DFT results

crystal & case & method & remark & transition-state destabilization relative to the clean surface, both energies referenced to the gas (positive = less stable) [eV] \\
\hline
reaction Ru(acac)3* + O* → Ru(CH3C(O)CHC(CH2)O)(acac)2* + OH* on Ru(0001) precovered with 5.0 O per nm² & 1.59 nm² cell, acac: acetylacetonate & RPBE//rev-vdW-DF2 & the clean surface's cell may differ in width & 1.51 \\
MoO$_2$F$_2$(a) → MoOF$_2$(a) + O(a) on the Mo(110) surface with a preadsorbed fluorine density of 10.7 atoms/nm² & slab area 1.12 × 10⁻¹⁴ cm² per cell & r²SCAN+rVV10//rev-vdW-DF2 & the same calculation in rev-vdW-DF2 missed its lab check on clean surfaces' barriers; the layer has a lower arrangement that the search missed; the layer rearranges into a higher form than its reference, and a lower one may exist; the clean surface was searched harder than the layer; only an estimate, as no saddle converged & 0.97 \\
reaction Ir(EtCp)(chd)* → Ir(cyclo[C(CHCH3)CHCHCHCH])(chd)* + H* on Ir(211) precovered with 7.7 NH per nm² & 1.82 nm² cell, chd: 1,3-cyclohexadiene & RPBE//rev-vdW-DF2 & it binds differently on the clean surface; the clean surface's value is doubtful & 4.74 \\
reaction CH$_3$OH* → CH$_2$OH* + H* on Rh(111) precovered with 1.3 hfac per nm² & 1.57 nm² cell, hfac: hexafluoroacetylacetonate & rev-vdW-DF2 & this method missed its lab check on clean surfaces' barriers; the clean surface's cell may differ in width & -0.40 \\